Relaxed structures from a DFT study of C on In's site at the In core of the 30° Shockley partial in InP (F-43m)

They can include metastable forms and reference structures, such as a clean host or a free molecule. Learned potentials proposed many of the starting structures, and made any amorphous part.

The defect in the dipole's cell (CIn287P288, net moment 1 μB), relaxed in r2SCAN:
576
Lattice="22.3452 -20.4671 0.9988 21.172 20.4671 -0.9253 0 0 16.707" pbc="T T T"
P 13.007 9.804 -0.414
In 27.543 7.226 -0.252
P 27.515 9.781 -0.255
In 29.917 10.627 -0.339
In 15.434 10.652 -0.282
P 15.466 13.213 -0.264
P 17.894 6.395 -0.231
P 25.139 6.38 -0.195
In 20.314 7.235 -0.195
P 20.285 9.79 -0.212
In 22.698 10.635 -0.205
P 22.701 13.191 -0.168
In 25.107 14.04 -0.2
In 17.891 14.059 -0.182
In 25.214 3.825 -0.137
P 17.959 16.613 -0.093
P 25.132 16.596 -0.118
In 20.381 17.474 -0.065
In 15.865 0.444 0.033
In 22.959 0.416 0.022
P 13.527 -0.481 0.139
In 28.046 -2.952 0.245
P 32.992 -3.67 0.346
In 13.555 -3.038 0.294
In 11.184 -6.575 0.488
In 32.96 -6.256 0.475
P 11.233 -4.057 0.495
P 8.745 -7.296 0.621
In 6.351 -3.008 0.738
In 35.379 -2.648 0.835
P 6.391 -0.442 0.873
In 4.055 0.473 0.992
P 42.939 -0.434 1.095
In 40.533 0.415 1.133
P 4.407 3.009 1.245
In 6.859 3.842 1.304
P 6.924 6.4 1.419
P 34.969 -0.071 1.539
P 9.978 -0.639 1.632
In 35.853 3.702 1.575
P 35.913 6.295 1.58
In 9.362 7.223 1.613
P 11.894 2.925 1.716
In 31.153 7.26 1.696
P 31.139 9.808 1.731
In 11.801 10.7 1.652
In 14.303 3.834 1.841
P 14.245 6.392 1.759
P 28.755 6.403 1.833
In 16.669 7.241 1.847
P 16.654 9.8 1.816
In 26.312 10.632 1.84
P 33.447 2.652 1.904
In 28.8 3.851 1.895
P 21.523 6.382 1.902
In 23.934 7.23 1.894
P 23.904 9.786 1.882
In 19.075 10.644 1.875
P 19.093 13.202 1.91
P 26.308 13.188 1.874
In 21.507 14.052 1.93
P 19.184 2.979 1.951
P 26.414 2.976 1.958
In 21.596 3.827 1.966
P 21.566 16.61 2.02
In 23.976 17.474 1.997
P 24.202 -0.436 2.106
P 31.762 -0.085 2.119
In 12.247 0.412 2.142
In 19.358 0.429 2.131
In 26.603 0.425 2.062
In 21.933 -16.613 2.248
P 16.956 -0.427 2.183
P 19.532 -17.49 2.304
P 22.012 -14.052 2.338
In 24.428 -13.19 2.341
In 21.999 -6.397 2.338
P 21.944 -3.838 2.262
In 17.11 -2.982 2.299
In 24.36 -2.988 2.268
In 17.148 -13.266 2.405
P 17.184 -10.695 2.432
P 24.469 -10.625 2.371
In 19.593 -9.819 2.377
In 26.892 -9.758 2.414
P 19.585 -7.256 2.359
P 26.917 -7.185 2.383
In 14.759 -6.412 2.449
P 14.716 -3.853 2.409
P 29.373 -3.693 2.356
In 31.83 -2.745 2.408
C 33.4 0.816 2.419
In 29.347 -6.288 2.45
In 9.968 -3.106 2.478
P 31.733 -10.666 2.555
In 12.381 -9.834 2.569
P 12.364 -7.282 2.611
P 34.169 -7.189 2.579
In 7.54 -6.443 2.718
In 36.592 -6.327 2.785
P 7.565 -3.889 2.776
P 36.637 -3.756 2.85
In 7.824 0.432 2.803
In 39.089 -2.985 2.992
P 2.961 -0.432 3.099
P 39.259 -0.427 3.181
In 0.567 0.441 3.153
In 36.855 0.416 3.268
P 8.136 2.934 3.375
P 37.124 2.968 3.628
In 10.594 3.734 3.742
P 10.586 6.32 3.723
In 34.776 7.245 3.665
In 32.327 3.956 3.825
P 32.349 6.476 3.785
In 13.003 7.229 3.828
P 13.007 9.805 3.762
In 29.935 10.642 3.833
P 17.888 6.382 3.947
In 27.55 7.249 3.925
P 27.525 9.802 3.922
In 15.429 10.671 3.885
P 15.446 13.24 3.892
P 15.528 2.974 3.968
P 29.97 3.022 3.998
In 17.954 3.824 4.025
In 25.21 3.832 4.04
P 25.148 6.387 3.982
In 20.308 7.23 3.986
P 20.287 9.788 3.965
In 22.702 10.64 3.974
P 22.717 13.2 4.009
In 17.877 14.064 3.994
In 25.127 14.056 3.978
In 30.146 0.466 4.097
P 22.811 2.974 4.064
P 17.936 16.623 4.089
P 25.192 16.619 4.057
In 20.358 17.475 4.113
P 20.597 -0.434 4.205
P 27.779 -0.428 4.178
In 15.668 0.428 4.235
In 22.993 0.424 4.185
P 23.128 -17.468 4.336
In 25.548 -16.605 4.339
In 20.732 -2.987 4.344
In 18.335 -16.619 4.398
P 25.63 -14.046 4.433
In 20.797 -13.201 4.428
P 23.228 -7.23 4.432
In 18.385 -6.399 4.448
P 18.329 -3.842 4.379
P 25.602 -3.825 4.371
In 28.027 -2.97 4.407
P 13.227 -0.436 4.368
P 18.388 -14.061 4.48
In 28.054 -13.195 4.497
P 20.82 -10.642 4.463
P 28.098 -10.63 4.513
In 16.003 -9.814 4.526
In 23.236 -9.789 4.453
P 15.982 -7.259 4.519
In 25.65 -6.382 4.455
P 33.025 -3.717 4.542
In 13.482 -2.989 4.476
P 13.604 -10.677 4.623
In 30.523 -9.773 4.62
P 30.545 -7.195 4.56
In 32.965 -6.302 4.645
In 11.122 -6.368 4.673
P 11.065 -3.774 4.689
P 8.741 -7.269 4.797
In 6.438 -3 4.907
In 33.57 0.7 4.879
In 35.477 -2.963 4.991
P 6.734 -0.438 4.997
In 4.285 0.431 5.133
P 42.83 -0.429 5.269
In 40.422 0.434 5.322
P 35.747 -0.444 5.4
P 4.443 2.987 5.41
In 6.882 3.822 5.461
P 6.933 6.387 5.58
In 35.947 3.919 5.69
P 33.569 3.074 5.833
P 35.974 6.459 5.755
In 9.364 7.218 5.78
In 11.798 10.688 5.831
P 11.843 2.89 5.924
P 14.23 6.369 5.94
In 31.15 7.27 5.904
P 31.139 9.817 5.913
In 14.275 3.803 6.031
P 28.749 6.417 6.014
In 16.657 7.233 6.019
P 16.645 9.796 5.981
In 19.07 10.64 6.048
In 26.312 10.627 6.021
P 31.521 -0.35 6.119
P 19.191 2.979 6.126
P 26.397 2.978 6.141
In 21.602 3.827 6.146
In 28.773 3.868 6.07
P 21.527 6.382 6.079
In 23.938 7.228 6.072
P 23.904 9.783 6.06
P 19.091 13.2 6.076
P 26.303 13.181 6.059
In 21.508 14.054 6.1
P 21.57 16.613 6.182
In 23.981 17.483 6.153
P 16.977 -0.435 6.281
P 24.176 -0.437 6.296
In 19.374 0.428 6.267
In 26.57 0.428 6.265
In 21.918 -16.614 6.43
P 21.944 -3.832 6.445
In 24.36 -2.987 6.444
P 19.509 -17.481 6.481
P 21.998 -14.054 6.512
In 24.413 -13.194 6.518
P 24.451 -10.634 6.546
P 19.594 -7.232 6.542
In 22.007 -6.388 6.517
P 14.718 -3.861 6.534
P 29.283 -3.793 6.525
In 17.11 -2.989 6.454
In 31.706 -2.883 6.548
In 17.21 -13.188 6.582
P 17.209 -10.633 6.615
In 19.618 -9.789 6.558
In 26.874 -9.785 6.594
P 26.88 -7.222 6.557
In 14.766 -6.418 6.605
In 29.305 -6.36 6.632
In 12.109 0.404 6.565
P 31.73 -10.672 6.726
In 12.383 -9.838 6.706
P 12.369 -7.287 6.7
P 34.166 -7.204 6.766
In 7.536 -6.458 6.908
In 9.934 -3.106 6.919
In 36.599 -6.382 6.996
P 7.534 -3.909 6.998
P 36.649 -3.823 7.108
In 39.084 -2.977 7.19
P 2.982 -0.42 7.18
In 7.681 0.446 7.231
In 0.577 0.439 7.258
P 39.232 -0.418 7.419
In 36.828 0.483 7.556
P 8.088 2.968 7.579
P 9.935 -0.63 7.743
P 37.078 3.024 7.774
In 10.559 3.75 7.939
P 10.573 6.33 7.902
In 34.764 7.282 7.86
P 13.005 9.799 7.941
In 32.37 3.866 7.953
P 32.366 6.426 7.963
In 12.995 7.226 8.006
In 29.922 10.627 8.018
P 15.558 2.98 8.142
P 29.994 3.006 8.131
P 17.894 6.398 8.122
In 27.547 7.233 8.116
P 20.284 9.792 8.142
P 27.518 9.786 8.105
In 15.434 10.645 8.068
P 15.464 13.206 8.087
In 30.214 0.464 8.18
P 22.808 2.97 8.249
In 17.971 3.844 8.197
In 25.209 3.825 8.233
P 25.144 6.38 8.165
In 20.314 7.236 8.162
In 22.699 10.636 8.152
P 22.699 13.193 8.186
In 25.107 14.041 8.156
In 17.889 14.055 8.169
P 25.13 16.597 8.237
P 27.815 -0.425 8.335
P 17.959 16.613 8.261
In 20.382 17.478 8.289
P 20.552 -0.428 8.392
In 15.869 0.445 8.39
In 22.959 0.417 8.375
P 23.132 -17.473 8.502
In 25.556 -16.613 8.498
P 25.59 -3.831 8.548
In 20.716 -2.981 8.52
P 13.53 -0.48 8.496
In 18.318 -16.618 8.582
P 25.629 -14.055 8.598
In 20.8 -13.204 8.612
P 20.823 -10.644 8.641
In 23.236 -9.794 8.635
P 23.224 -7.235 8.61
In 18.373 -6.387 8.628
In 25.643 -6.389 8.634
P 18.307 -3.83 8.558
In 13.558 -3.037 8.649
In 28.01 -2.972 8.582
P 18.392 -14.057 8.66
In 28.058 -13.217 8.665
P 28.093 -10.651 8.688
In 15.993 -9.795 8.709
P 15.965 -7.238 8.702
P 30.534 -7.221 8.739
P 32.977 -3.728 8.708
P 13.581 -10.63 8.809
In 30.519 -9.795 8.799
In 11.188 -6.576 8.842
In 32.953 -6.31 8.826
P 11.236 -4.057 8.85
P 8.749 -7.296 8.976
In 6.351 -3.012 9.095
In 35.418 -2.922 9.191
P 6.387 -0.445 9.225
In 4.049 0.469 9.34
P 42.926 -0.429 9.435
In 40.521 0.428 9.486
P 35.62 -0.393 9.625
P 4.402 3.004 9.6
In 6.854 3.836 9.658
P 6.918 6.393 9.773
In 35.923 3.887 9.9
P 35.973 6.437 9.928
P 9.976 -0.641 9.988
In 9.357 7.212 9.967
In 11.794 10.683 10.011
P 11.892 2.924 10.07
P 33.52 3.118 10.059
P 14.242 6.391 10.114
In 31.162 7.262 10.068
P 31.145 9.811 10.091
In 14.302 3.833 10.196
P 28.77 6.385 10.189
In 16.667 7.24 10.2
P 16.65 9.799 10.17
P 23.908 9.785 10.238
In 19.072 10.645 10.228
In 26.317 10.633 10.201
P 26.31 13.188 10.231
P 31.27 -0.448 10.319
P 19.187 2.979 10.308
P 26.434 2.972 10.315
In 21.6 3.825 10.329
In 28.833 3.826 10.255
P 21.527 6.381 10.258
In 23.94 7.228 10.255
P 19.088 13.203 10.263
In 21.503 14.055 10.283
In 26.598 0.419 10.424
P 21.56 16.613 10.376
In 23.972 17.475 10.351
P 16.965 -0.423 10.541
P 24.196 -0.437 10.463
In 12.246 0.411 10.497
In 19.371 0.43 10.493
In 21.923 -16.621 10.603
P 21.939 -3.833 10.615
In 24.353 -2.989 10.62
P 19.514 -17.482 10.653
P 22.002 -14.061 10.691
In 24.418 -13.21 10.695
P 24.446 -10.65 10.725
In 19.615 -9.792 10.732
P 19.592 -7.235 10.712
P 26.86 -7.244 10.735
In 22.003 -6.389 10.692
P 29.238 -3.834 10.702
In 17.115 -2.978 10.654
In 31.658 -2.948 10.738
In 33.517 0.649 10.684
In 17.204 -13.194 10.761
P 17.207 -10.639 10.785
In 26.867 -9.804 10.768
In 14.763 -6.407 10.806
In 29.282 -6.391 10.808
P 14.721 -3.848 10.764
In 9.969 -3.109 10.833
P 31.727 -10.68 10.91
In 12.386 -9.829 10.935
P 34.163 -7.21 10.944
P 12.368 -7.277 10.969
In 7.547 -6.453 11.079
P 7.567 -3.896 11.132
In 36.599 -6.392 11.169
In 7.82 0.43 11.156
P 36.653 -3.837 11.26
In 39.099 -3.006 11.362
P 2.955 -0.431 11.448
In 0.557 0.438 11.504
P 39.366 -0.459 11.577
In 36.979 0.371 11.713
P 8.133 2.932 11.73
P 37.091 2.953 11.95
In 34.788 7.249 12.045
In 10.591 3.732 12.097
P 10.582 6.318 12.08
P 13.003 9.802 12.123
In 32.387 3.968 12.191
P 32.358 6.495 12.17
In 12.999 7.227 12.185
In 29.948 10.618 12.208
P 15.527 2.973 12.322
P 30.039 2.968 12.329
P 17.886 6.382 12.301
P 25.162 6.378 12.338
In 20.306 7.231 12.338
In 27.568 7.237 12.281
P 20.285 9.789 12.317
P 27.532 9.791 12.278
In 22.7 10.641 12.326
In 15.429 10.655 12.251
P 15.449 13.217 12.278
In 25.125 14.058 12.331
P 22.827 2.972 12.423
In 17.953 3.824 12.379
In 25.23 3.82 12.402
P 22.715 13.201 12.36
In 17.876 14.054 12.356
P 25.191 16.62 12.41
In 30.134 0.391 12.46
P 17.933 16.609 12.463
In 20.353 17.472 12.475
P 27.749 -0.451 12.556
P 20.618 -0.43 12.57
In 15.669 0.427 12.589
In 23.023 0.421 12.563
P 23.114 -17.472 12.693
In 25.538 -16.612 12.694
P 18.334 -3.837 12.736
P 25.571 -3.843 12.729
In 20.738 -2.984 12.703
P 13.228 -0.437 12.722
In 18.309 -16.635 12.76
P 18.388 -14.07 12.835
P 25.622 -14.054 12.79
In 20.794 -13.211 12.787
P 20.815 -10.649 12.819
In 23.229 -9.799 12.811
P 23.213 -7.241 12.789
In 18.389 -6.394 12.806
In 25.633 -6.399 12.813
In 13.483 -2.991 12.832
In 27.99 -2.994 12.767
In 28.048 -13.206 12.854
P 28.09 -10.644 12.869
In 16.009 -9.805 12.888
P 15.986 -7.252 12.877
P 30.534 -7.219 12.914
P 32.987 -3.724 12.884
P 13.612 -10.671 12.99
In 30.518 -9.791 12.979
In 11.123 -6.373 13.033
In 32.952 -6.304 13.003
P 11.066 -3.779 13.045
P 8.747 -7.287 13.159
In 6.437 -3.001 13.259
P 6.73 -0.438 13.349
In 35.458 -2.974 13.37
In 4.28 0.431 13.485
In 33.617 0.618 13.479
P 42.86 -0.435 13.641
In 40.456 0.423 13.734
P 35.852 -0.492 13.849
P 4.441 2.987 13.764
In 6.88 3.823 13.815
P 6.932 6.387 13.938
In 35.962 3.845 14.087
P 35.983 6.404 14.119
In 9.363 7.221 14.138
P 33.57 3.059 14.247
In 11.794 10.702 14.19
P 11.841 2.89 14.277
P 14.229 6.368 14.295
In 31.179 7.214 14.314
P 16.647 9.789 14.344
P 31.149 9.775 14.294
In 14.273 3.802 14.384
In 28.825 3.838 14.393
P 21.527 6.381 14.429
P 28.766 6.391 14.369
In 16.656 7.228 14.376
In 23.938 7.226 14.418
P 23.903 9.782 14.41
In 19.07 10.637 14.403
In 26.312 10.625 14.37
P 19.094 13.194 14.436
P 26.302 13.179 14.41
P 31.485 -0.377 14.535
P 19.192 2.978 14.479
P 26.435 2.969 14.498
In 21.604 3.826 14.496
In 21.508 14.052 14.454
P 21.572 16.61 14.538
In 23.981 17.483 14.508
P 16.979 -0.437 14.635
In 19.375 0.427 14.621
P 24.225 -0.43 14.68
In 26.639 0.42 14.676
P 19.489 -17.485 14.847
In 21.9 -16.619 14.79
P 21.949 -3.831 14.806
In 17.11 -2.991 14.81
In 24.366 -2.984 14.812
P 21.991 -14.059 14.874
In 17.204 -13.205 14.94
In 24.406 -13.198 14.876
P 24.446 -10.639 14.903
In 19.615 -9.796 14.915
In 26.869 -9.79 14.949
P 19.594 -7.237 14.9
P 26.871 -7.23 14.913
In 22.007 -6.388 14.877
P 14.718 -3.865 14.891
P 29.261 -3.809 14.875
In 31.681 -2.901 14.911
In 12.106 0.404 14.917
P 17.208 -10.648 14.972
In 14.764 -6.423 14.965
In 29.295 -6.368 14.981
P 31.73 -10.669 15.088
In 12.383 -9.852 15.073
P 12.368 -7.298 15.06
P 34.16 -7.19 15.127
In 7.535 -6.46 15.259
P 7.533 -3.91 15.35
In 9.932 -3.106 15.271
In 36.591 -6.356 15.366
P 36.615 -3.804 15.507
P 2.995 -0.421 15.542
In 39.059 -2.972 15.552
In 0.593 0.438 15.627
In 7.68 0.448 15.583
P 39.232 -0.424 15.808
P 8.09 2.969 15.932
P 9.933 -0.63 16.095
In 36.732 0.304 16.143
P 37.063 2.9 16.169
In 34.762 7.228 16.221
In 10.56 3.752 16.293
P 10.576 6.333 16.257
In 32.42 3.698 16.423
P 32.392 6.3 16.38
In 12.997 7.231 16.359
P 15.556 2.979 16.494
P 29.989 3.016 16.506
In 17.969 3.843 16.548
P 22.811 2.97 16.597
P 20.552 -0.431 16.746
In 30.383 0.504 16.657
P 27.952 -0.401 16.759
P 23.135 -17.472 16.855
In 25.557 -16.608 16.852
P 18.305 -3.838 16.914
P 25.62 -3.814 16.912
In 20.713 -2.985 16.878
In 18.28 -16.658 16.961
P 18.375 -14.09 17.019
P 25.634 -14.048 16.954
In 20.783 -13.216 16.972
In 28.062 -13.206 17.021
P 20.82 -10.653 16.998
P 28.1 -10.637 17.043
In 23.234 -9.792 16.992
P 23.235 -7.231 16.968
In 18.368 -6.398 16.984
In 25.657 -6.375 16.994
In 15.984 -9.819 17.066
P 15.96 -7.257 17.059
P 30.546 -7.19 17.09
P 13.578 -10.676 17.168
In 30.524 -9.77 17.157
